Calculations on the band of the bend of OH bonded to Si (mixed with the Si-O stretch of OH bonded to Si; motion of the slab's own bonds; the higher in wavenumber of 2 such; one mode per cell) at the reacting site before the step O-H* + SiPh(OMe)3 → O-SiPh(OMe)2* + MeOH on amorphous SiO2 surface model (OH coverage = 4.1 nm⁻²) (slab model with a cell area of 1.5 nm²) with rev-vdW-DF2 (remark: such values missed their lab check in r2SCAN+rVV10; one small patch, and a learned potential made the glass; less sure, as it couples to atoms that were held) yield a harm. freq. of 852 cm-1.

With ωB97X-D3(BJ), we obtain for gaseous InO(OH)⁺ (doublet, cation of: hydroxooxoindium) an ω_harm (mode 1 of 6, numbered by increasing wavenumber) of 150 cm-1, an ω_harm (mode 2 of 6, numbered by increasing wavenumber) of 159 cm-1, an ω_harm (mode 3 of 6, numbered by increasing wavenumber) of 633 cm-1, an ω_harm (mode 4 of 6, numbered by increasing wavenumber) of 753 cm-1, an ω_harm (mode 5 of 6, numbered by increasing wavenumber) of 883 cm-1 and an ω_harm (mode 6 of 6, numbered by increasing wavenumber) of 3810 cm-1.

With RPBE at r2SCAN's lattice, we obtain for a Hf–H defect pair (Hf_Al–H_i) in sapphire (Al2O3) (charge -2, C1 symmetry, local vibrational mode: the 3rd highest of 3, a bend or wag of H across its bonds to Al and Hf) a harm. freq. of 1074 cm-1.

With ωB97X-D3(BJ), we obtain for gaseous RuO2I (name: iododioxoruthenium) an ω_harm (mode 1 of 6, numbered by increasing wavenumber) of 129 cm-1, an ω_harm (mode 2 of 6, numbered by increasing wavenumber) of 140 cm-1, an ω_harm (mode 3 of 6, numbered by increasing wavenumber) of 226 cm-1, an ω_harm (mode 4 of 6, numbered by increasing wavenumber) of 352 cm-1, an ω_harm (mode 5 of 6, numbered by increasing wavenumber) of 1012 cm-1 and an ω_harm (mode 6 of 6, numbered by increasing wavenumber) of 1084 cm-1.